Formula, Symmetry, System, Method, Remark, Result
UB2, P6/mmm, "(11-20) surface, 10.7 Å film", PBEsol+SOC, -, "near-Fermi-level density of states (DOS, window half-width ≈ 0.2 eV) 1.454 states/eV per atom"
MnNa2TeO6, #146, "substitutional iron on the manganese site, 1 in 4", r²SCAN, doubtful, total spin moment ms of the cell 13 μB; maximum local spin moment 3.416 μB
intermetallic Ti4PtZn, #123, "(1 1 0) face, 8.8 Å film", r²SCAN, -, "near-Fermi-level density of states (DOS, window half-width ≈ 0.2 eV) 1.032 states/eV per atom"
RbCl3, P-1, "(100) surface, 11.0 Å film", EV93, -, IP 6.7 eV
intermetallic Ru2CoNi, #166, -, MACE-MPA-0 (machine-learned potential), -, lowest ω_opt(Γ) (< 0 if imaginary) 89.75 cm^-1
K4BeP2 (potassium beryllium phosphide), #166, -, HSE06, -, calculated widest gap in the density of states around EF 1.809 eV; calculated electronic gap between occupied and empty levels 1.809 eV
Ba3Ni2O6 (barium nickel oxide), #139, "(1 0 1) face, 7.6 Å film", HSE06, -, maximum local spin moment 1.905 μB
YScSe2 (yttrium scandium selenide), #164, "(11-20) face, 9.5 Å film", r²SCAN, -, average nearest-neighbor distance ⟨dNN⟩ 2.715 Å; extent of the slab's atomic coordinates along the surface normal 7.933 Å; shortest interatomic distance 2.595 Å
AgPS, Pnma, "(100) surface, 17.7 Å film", HISS, doubtful: it includes the strain energy of another functional's geometry, γ_surf 0.2 J/m^2
purple plague (AuAl2), #225, "substitutional silver on the gold site, 1 in 8", vdW-DF-C09, -, "near-Fermi-level density of states (DOS, window half-width ≈ 0.4 eV) 0.291 states/eV per atom"
AuHgS (gold mercury sulfide), #12, -, r²SCAN+rVV10, -, me* 0.23 m_0
6H-FeBaO3, -, -, r²SCAN+rVV10, -, "near-Fermi-level density of states (DOS, window half-width ≈ 0.4 eV) 0.232 states/eV per atom; electron spin polarization in an energy window around EF -90.77 %; maximum local spin moment 3.768 μB"